{"compound": "Sc3OsC4", "space_group": "C2/m", "method": "r2SCAN meta-GGA", "reflectance (450 nm) [%]": 43, "reflectance (550 nm) [%]": 42, "reflectance (633 nm) [%]": 45, "reflectance (650 nm) [%]": 46}
{"compound": "BaRuAgP", "space_group": "P4/nmm", "method": "r2SCAN meta-GGA", "reflectance (450 nm) [%]": 34, "reflectance (550 nm) [%]": 40, "reflectance (633 nm) [%]": 49, "reflectance (650 nm) [%]": 48}
{"compound": "VAl2", "space_group": "I41/amd", "method": "r2SCAN meta-GGA", "reflectance (450 nm) [%]": 41, "reflectance (550 nm) [%]": 46, "reflectance (633 nm) [%]": 49, "reflectance (650 nm) [%]": 50}
{"compound": "PaHg", "space_group": "P-6m2", "method": "r2SCAN meta-GGA", "reflectance (450 nm) [%]": 63, "reflectance (550 nm) [%]": 59, "reflectance (633 nm) [%]": 64, "reflectance (650 nm) [%]": 65}
{"compound": "ScNi2RuC", "space_group": "P4/mmm", "method": "r2SCAN meta-GGA", "reflectance (450 nm) [%]": 45, "reflectance (550 nm) [%]": 49, "reflectance (633 nm) [%]": 52, "reflectance (650 nm) [%]": 52}
{"compound": "La3Mg3Pt2Cu", "space_group": "P-62m", "method": "r2SCAN meta-GGA", "reflectance (450 nm) [%]": 45, "reflectance (550 nm) [%]": 62, "reflectance (633 nm) [%]": 64, "reflectance (650 nm) [%]": 65}
{"compound": "ordered HgTe0.5S0.5", "space_group": "P-4m2", "method": "r2SCAN+rVV10", "reflectance (450 nm) [%]": 30, "reflectance (550 nm) [%]": 31, "reflectance (633 nm) [%]": 32, "reflectance (650 nm) [%]": 32}
{"compound": "SrCaPtZn", "space_group": "Amm2", "method": "r2SCAN meta-GGA", "reflectance (450 nm) [%]": 47, "reflectance (550 nm) [%]": 51, "reflectance (633 nm) [%]": 49, "reflectance (650 nm) [%]": 48}
{"compound": "BaSrCa2Pt", "space_group": "P4/mmm", "method": "r2SCAN meta-GGA", "reflectance (450 nm) [%]": 37, "reflectance (550 nm) [%]": 56, "reflectance (633 nm) [%]": 62, "reflectance (650 nm) [%]": 64}
{"compound": "La2PdSn6", "space_group": "Amm2", "method": "r2SCAN meta-GGA", "reflectance (450 nm) [%]": 52, "reflectance (550 nm) [%]": 55, "reflectance (633 nm) [%]": 58, "reflectance (650 nm) [%]": 59}
{"compound": "NbCo", "space_group": "Cmcm", "method": "r2SCAN meta-GGA", "reflectance (450 nm) [%]": 58, "reflectance (550 nm) [%]": 58, "reflectance (633 nm) [%]": 57, "reflectance (650 nm) [%]": 56}
{"compound": "Y2Ag3Cd3", "space_group": "R3m", "method": "r2SCAN meta-GGA", "reflectance (450 nm) [%]": 41, "reflectance (550 nm) [%]": 43, "reflectance (633 nm) [%]": 62, "reflectance (650 nm) [%]": 64}
{"compound": "buckhornite (Pb2BiAuTe2S3)", "method": "r2SCAN+rVV10", "reflectance (450 nm) [%]": 47, "reflectance (550 nm) [%]": 42, "reflectance (633 nm) [%]": 39, "reflectance (650 nm) [%]": 38}
{"compound": "Ca2Pt3Ga5", "space_group": "Ibam", "method": "r2SCAN meta-GGA", "reflectance (450 nm) [%]": 44, "reflectance (550 nm) [%]": 52, "reflectance (633 nm) [%]": 56, "reflectance (650 nm) [%]": 57}
{"compound": "La4AsP2Te", "space_group": "P2/m", "method": "r2SCAN+rVV10", "reflectance (450 nm) [%]": 32, "reflectance (550 nm) [%]": 30, "reflectance (633 nm) [%]": 30, "reflectance (650 nm) [%]": 30}
{"compound": "Ti4AlN2", "space_group": "Cmcm", "method": "r2SCAN meta-GGA", "reflectance (450 nm) [%]": 50, "reflectance (550 nm) [%]": 51, "reflectance (633 nm) [%]": 51, "reflectance (650 nm) [%]": 51}